Computed values

[r2SCAN+rVV10] SiMe3(NEt2) adsorbed on amorphous Si2N2O with 1.7 NH2, 3.4 OH and 3.4 NH per nm², adsorbed without dissociation, 0.85/nm² (remark: one small patch, and a learned potential made the glass; the surface is metastable, as it has a lower form): distortion energy of the surface on adsorption = 0.14 eV, adsorbate distortion energy = 0.07 eV, adsorbate-surface interaction energy relative to the deformed fragments = -1.03 eV, Ec^nl contribution to E_ads = -0.50 eV
[r2SCAN+rVV10 with HSE06 band edges] 2H-MoS2 in P63/mmc, Er on Mo's site (remark: a charge may not be stable; an unsure finite-size correction; this method missed its lab check; 4f levels left out): (-2/-3) triple acceptor level above the valence band = 1.42 eV, (-2/-3) triple acceptor level below the conduction band = 0.06 eV
[r2SCAN ΔSCF on r2SCAN+rVV10 geometries] bare RuAl(110), W atom (in C4O4W; bonded to 4 C, and to 2 Ru and Al of the surface) of reacted W(CO)6 (split into C4O4W (on Al and Ru) and 2 × CO (on Ru)), coverage 1.00 per nm² (remark: its lab check passed, but had no case like this; its calibration, in a metal, may not carry over; other products may be lower; less sure for a transition metal in a compound): binding energy of the W 4f7/2 photoemission line (zero at the Fermi level, calibrated using one measured line) = 30.86 eV
[r2SCAN-D4//ωB97X-D3(BJ)] gas-phase dissociation TeEtF → TeEt + F (remark: not checked against measurements): ΔE_diss(0 K) = 3.56 eV
[PBE0-D3(BJ)//ωB97X-D3(BJ)] gas-phase dissociative electron attachment e⁻ + BCl2(OiPr) → BCl(OiPr) + Cl⁻ (remark: not checked against measurements): thermochemical threshold at 0 K = 1.55 eV
[ωB97M-V//r2SCAN+rVV10 with a CCSD(T) cluster correction] H-covered Si(001)-2×1, strained by +3.0% in its plane, reaction BH3(g) + H* → BH2* + H2(g) (exchange with a surface group; the two bonds swap partners) at a surface Si atom, 2.51 nm² cell (remark: not checked against measurements; a higher saddle may lie on the way; the saddle covers only a later part of the step): activation energy from the adsorbed state = 0.64 eV, ETS relative to separated reactants = 0.02 eV, reverse reaction barrier relative to the adsorbed product state = 0.02 eV, overall energy barrier including desorption (largest rise from any state to a later one) = 0.68 eV
[optB88-vdW//r2SCAN+rVV10] OH-terminated amorphous SiO2 (4.1 OH nm⁻²), reaction [C11H19O2]* + Ru(tmm)(CO)3 → [C11H19O2]Ru(tmm)(CO)2* + CO (Ru(tmm)(CO)3 = tricarbonyl(trimethylenemethane)ruthenium) at a full inhibitor layer of 2,2,6,6-tetramethyl-3,5-heptanedione (enol) (bound by Hthd + OH* → C11H19O2* + H2O; 1.4 per nm²), less one molecule per cell,, A = 1.45 nm² per cell (remark: not checked against measurements; from a constrained structure, not a true saddle; one patch of a glass that a learned potential made; the slab has a lower form): ETS relative to the separated reactants = 3.18 eV, activation barrier from the adsorbed state = 4.21 eV
[r2SCAN + SOC] CsCl-type ScPt, structure optimized with r2SCAN (remark: the lattice has imaginary phonons at 295 K in one or more functionals): G/A (ballistic) across (001) = 0.772 ×10¹⁵ S/m², G/A (ballistic) across (110) = 0.907 ×10¹⁵ S/m², G/A (ballistic) across (111) = 0.996 ×10¹⁵ S/m²